Fe2SbCl8 (space group C2/m) by r²SCAN+U+rVV10 → mean Bader charge (Fe) 1.42 e, mean Bader charge (Sb) 1.76 e, mean Bader charge (Cl) -0.58 e
cubic GaV6Sb (space group Pm-3) by r²SCAN → mean Bader charge (V) 0.42 e, mean Bader charge (Ga) -1.06 e, mean Bader charge (Sb) -1.43 e
TiRhPtZn (space group I-4m2) by r²SCAN → mean Bader charge (Ti) 1.58 e, mean Bader charge (Rh) -0.72 e, mean Bader charge (Pt) -1.22 e, mean Bader charge (Zn) 0.36 e
tetragonal NiTlCs2OF5 (space group I4mm) by r²SCAN+U → mean Bader charge (Cs) 0.90 e, mean Bader charge (Tl) 1.73 e, mean Bader charge (Ni) 1.48 e, mean Bader charge (O) -1.13 e, mean Bader charge (F) -0.78 e
orthorhombic PtCa2GeSi2 (space group Fmmm) by r²SCAN → mean Bader charge (Ca) 1.44 e, mean Bader charge (Pt) -1.80 e, mean Bader charge (Ge) -0.72 e, mean Bader charge (Si) -0.18 e
rhombohedral Rh3Ba8F (space group R-3m) by r²SCAN+rVV10 → mean Bader charge (Ba) 0.79 e, mean Bader charge (Rh) -1.75 e, mean Bader charge (F) -0.91 e
trigonal SnYCsBr6 (space group P312) by r²SCAN+rVV10 → mean Bader charge (Cs) 0.87 e, mean Bader charge (Y) 2.09 e, mean Bader charge (Sn) 1.22 e, mean Bader charge (Br) -0.70 e
tetragonal FeTi3As2 (space group P-4m2) by r²SCAN → mean Bader charge (Ti) 1.23 e, mean Bader charge (Fe) -0.29 e, mean Bader charge (As) -1.71 e
monoclinic Pd2Ni2Ti2ZrAs4 (space group Pm) by r²SCAN → mean Bader charge (Zr) 1.70 e, mean Bader charge (Ti) 1.45 e, mean Bader charge (Ni) -0.19 e, mean Bader charge (Pd) -0.48 e, mean Bader charge (As) -0.82 e
orthorhombic PaLiKS3 (space group Cmcm) by r²SCAN → mean Bader charge (K) 0.85 e, mean Bader charge (Li) 0.87 e, mean Bader charge (Pa) 2.23 e, mean Bader charge (S) -1.31 e
La2Ni9Al (space group Cmmm) by r²SCAN → mean Bader charge (La) 1.42 e, mean Bader charge (Ni) -0.50 e, mean Bader charge (Al) 1.64 e
cubic Ti3MgSr4O12 (space group Im-3m) by r²SCAN → mean Bader charge (Sr) 1.64 e, mean Bader charge (Mg) 1.75 e, mean Bader charge (Ti) 2.33 e, mean Bader charge (O) -1.27 e
YNi2Tl (space group Pmma) by r²SCAN → mean Bader charge (Y) 1.62 e, mean Bader charge (Ni) -0.47 e, mean Bader charge (Tl) -0.69 e
tetragonal thulium nickel borocarbide (TmNi2B2C) (space group I4/mmm) by r²SCAN → mean Bader charge (Tm) 1.82 e, mean Bader charge (Ni) -0.13 e, mean Bader charge (B) 0.49 e, mean Bader charge (C) -2.54 e
orthorhombic FeSc3B7 (space group Cmcm) by r²SCAN → mean Bader charge (Sc) 1.59 e, mean Bader charge (Fe) 0.37 e, mean Bader charge (B) -0.74 e
tetragonal pentacopper silicide (Cu5Si) (space group P4/mmm) by r²SCAN → mean Bader charge (Cu) 0.00 e, mean Bader charge (Si) -0.01 e
orthorhombic Sn2Nb (space group Fddd) by r²SCAN → mean Bader charge (Nb) 0.60 e, mean Bader charge (Sn) -0.30 e
trigonal TiSc3C2Se2 (space group P3m1) by r²SCAN → mean Bader charge (Sc) 1.72 e, mean Bader charge (Ti) 1.69 e, mean Bader charge (C) -2.14 e, mean Bader charge (Se) -1.28 e
tetragonal NiCoLaP2 (space group I-4m2) by r²SCAN → mean Bader charge (La) 1.55 e, mean Bader charge (Co) 0.19 e, mean Bader charge (Ni) 0.06 e, mean Bader charge (P) -0.90 e
monoclinic In2SrBa6 (space group C2/m) by r²SCAN → mean Bader charge (Ba) 0.48 e, mean Bader charge (Sr) 1.15 e, mean Bader charge (In) -2.01 e
LaPd7Bi2 (space group I4/mmm) by r²SCAN → mean Bader charge (La) 1.47 e, mean Bader charge (Pd) -0.36 e, mean Bader charge (Bi) 0.51 e
monoclinic Ga3AuY3 (space group C2/m) by r²SCAN → mean Bader charge (Y) 1.63 e, mean Bader charge (Au) -1.59 e, mean Bader charge (Ga) -1.10 e
monoclinic VCr2Te6 (space group C2/m) by r²SCAN+rVV10 → mean Bader charge (Cr) 0.93 e, mean Bader charge (V) 1.16 e, mean Bader charge (Te) -0.50 e
rhombohedral NpLaLi2O6 (space group R-3) by r²SCAN → mean Bader charge (Li) 0.90 e, mean Bader charge (La) 2.25 e, mean Bader charge (Np) 2.92 e, mean Bader charge (O) -1.16 e